First-principles data

With rSCAN, we obtain for TaWSe3Te [P3m1] (+3% biaxial strain in the (0001) plane) a density of states within about 0.2 eV of the Fermi level of 0.465 states/eV per atom.
With AM05, we obtain for C4 Cr1 Nb3 [Pm-3m] a density of states within about 0.2 eV of the Fermi level of 0.368 states/eV per atom, a spin polarisation near the Fermi level of 4.21 % and a largest spin moment on one atom of 2.034 μB.
With PBEsol+SOC, we obtain for Rh1 Sc3 Zn2 [P4/mmm] a density of states within about 0.2 eV of the Fermi level of 0.756 states/eV per atom.
With BEEF-vdW, we obtain for Al4 Cu3 Rh1 [Cmmm] a density of states within about 0.2 eV of the Fermi level of 0.213 states/eV per atom.